Within r2SCAN molecular dynamics, the recoil ejection of ZnF from the surface of amorphous InGaZnO₄ after 3.4 per nm² O-to-2 F replacements on the bare surface (kick along the outward normal to the group ZnF as a whole with ligands that it shared with its neighbours, which has 2 Zn-O, 2 Zn-F and 1 F-Ga bonds to the surface and whose Zn lies 1.20 Å below the highest atom, 1.16 nm² cell at 0 K, one trajectory after a recoil of 7.585 eV, the departing fragment being the kicked atoms with any ligands that hung on them, less any that have broken away) (remark: may be off, as the trajectory didn't conserve energy well; a learned potential made the glass) is found to have a perpendicular kinetic energy of the ejecting fragment, t = 150.21 fs of 0.69 eV and a perpendicular kinetic energy of the ejecting fragment, t = 192.12 fs of 0.56 eV.
The recoil ejection of HfBr from the surface of amorphous HfO2 with 6.7 OH per nm², then modified (OH replaced by Br: 0.8 per nm²) (kick along the outward normal to the group HfBr as a whole, which has 6 Hf-O bonds to the surface and whose Hf lies 2.37 Å below the highest atom, 1.19 nm² cell at 0 K, one trajectory after a recoil of 15.79 eV, the departing fragment being the kicked atoms with any ligands that hung on them, less any that have broken away) was studied in r2SCAN molecular dynamics (remark: may be off, as the trajectory didn't conserve energy well; a learned potential made the glass), where its perpendicular kinetic energy of the ejecting fragment, t = 150.11 fs equals 2.92 eV, its perpendicular kinetic energy of the ejecting fragment, t = 184.43 fs equals 3.10 eV, its perpendicular kinetic energy of the ejecting fragment, t = 214.43 fs equals 3.96 eV, its perpendicular kinetic energy of the ejecting fragment, t = 243.85 fs equals 3.79 eV and its perpendicular kinetic energy of the ejecting fragment, t = 274.93 fs equals 3.14 eV.
The recoil ejection of SiI from the surface of Si(111), with one H on each top Si atom, then modified (H replaced by I: 5.2 per nm²) (kick along the outward normal to the group SiI as a whole, which has 3 Si-Si bonds to the surface and whose Si lies 2.45 Å below the highest atom, 1.15 nm² cell at 0 K, one trajectory after a recoil of 29.17 eV, the departing fragment being the kicked atoms with any ligands that hung on them, less any that have broken away) was studied in r2SCAN molecular dynamics, where its perpendicular kinetic energy of the ejecting fragment, t = 8.77 fs equals 28.31 eV, its perpendicular kinetic energy of the ejecting fragment, t = 17.8 fs equals 26.26 eV, its perpendicular kinetic energy of the ejecting fragment, t = 26.93 fs equals 24.13 eV, its perpendicular kinetic energy of the ejecting fragment, t = 36.19 fs equals 22.74 eV, its perpendicular kinetic energy of the ejecting fragment, t = 45.59 fs equals 21.86 eV and its perpendicular kinetic energy of the ejecting fragment, t = 55.16 fs equals 21.08 eV.
Within r2SCAN molecular dynamics, the recoil ejection of Si(OH)2 from the surface of α-quartz SiO₂(0001) + 4.9 HF nm⁻² (added to the bare, siloxane-closed surface) (Si(OH)₂ launched outward along the surface normal with 19.47 eV, all its atoms at one velocity, 2 Si-O surface bonds, Si 1.32 Å below the highest atom, 1.44 nm² cell at 0 K, single run, the outgoing fragment being the kicked atoms with any ligands still hanging on, minus any that broke away) is found to have a perpendicular kinetic energy of the ejecting fragment, t = 6.94 fs of 16.79 eV, a perpendicular kinetic energy of the ejecting fragment, t = 14.11 fs of 12.58 eV, a perpendicular kinetic energy of the ejecting fragment, t = 23.1 fs of 8.20 eV, a perpendicular kinetic energy of the ejecting fragment, t = 34.56 fs of 4.25 eV, a perpendicular kinetic energy of the ejecting fragment, t = 54.28 fs of 0.80 eV and a perpendicular kinetic energy of the ejecting fragment, t = 81.61 fs of 0.60 eV.